First-principles data

[r²SCAN+U] La3VO8H3 (space group P21/m): electron effective mass at 5° from the normal to the ab plane = 4.1 m0, electron effective mass along a direction 5° from [100] = 5.0 m0, me*[010] = 11 m0
[r²SCAN+rVV10] HgPuCl6 (space group C2/m): atomic volume = 27.8 Å³/atom
[r²SCAN] InZr3Sc6 (space group P21/m): calculated E_gap = 0.00 eV
[r²SCAN+rVV10] GaCd2AgSe4 (space group Cm): compression modulus = 51 GPa
[r²SCAN] Fe4NbZr3 (space group P4/mmm): Zr 4d orbital occupancy per atom = 3.2, occupied Zr 4d band center relative to the Fermi level = -2.21 eV, Nb 4d orbital occupancy per atom = 4.3, occupied Nb 4d band center relative to the Fermi level = -2.54 eV, Fe 3d orbital occupancy per atom = 6.9, occupied Fe 3d band center relative to the Fermi level = -1.78 eV
[r²SCAN+U] V3CrMg2O8 (space group R-3): compression modulus = 180 GPa
[r²SCAN] MgKCsH4 (space group Cmcm): atomic volume = 18.0 Å³/atom
[r²SCAN+U] Tb2CoS2O14Te2 (space group P-1): effective DOS Nv (T = 300 K) = 4.7e+20 cm⁻³, energy separation to the next valence band of the same spin = 0.07 eV, absolute energy difference between the majority- and minority-spin VBMs = 0.05 eV
[r²SCAN] Zn3Ni4Mn (space group R-3m): d ln M/d ln V = 0.57, bulk modulus −V(∂P/∂V) = 163 GPa
[r²SCAN] NiCa2SrBa (space group P4/mmm): L* value = 81, color coordinate a* = -2, CIELAB b* = 4, CIELAB chroma C* = 4
[r²SCAN+U+rVV10] TiRbCl4 (space group C2/c): n-type DOS effective mass = 3.5 m0, conduction band effective density of states Nc at 300 K = 1.7e+20 cm⁻³, ΔE to next CB (same spin) = 0.06 eV, absolute energy difference between the majority- and minority-spin conduction band edges = 0.66 eV, hole effective mass mh* = 3.8 m0, density of states effective mass of holes = 2.6 m0
[r²SCAN] BaRh3Zn2 (space group P6/mmm): atomic volume = 18.1 Å³/atom
[r²SCAN + SOC] C9H13N5O5 (space group P21): spin splitting of the valence band = 0.00 meV, CB spin splitting = 0.00 meV
[r²SCAN] Y2CaSe3 (space group P-3m1): first-neighbor distance r(Y–Se) = 2.83 angstrom, first-neighbor distance r(Ca–Se) = 2.93 angstrom
[r²SCAN] Au6CaSr (space group Pm-3): mean Bader atomic volume of strontium = 15.6 Å3, mean Bader atomic volume of calcium = 12.4 Å3, mean Bader atomic volume of gold = 23.7 Å3
[r²SCAN] Pa2BeSi3 (space group Pmm2): calculated E_gap = 0.00 eV